Calculated properties

compound & space group & theory & formation energy from the elements [eV atom⁻¹] \\
\hline
Zr2TaNb5S12 & P1 & r2SCAN & -1.3 \\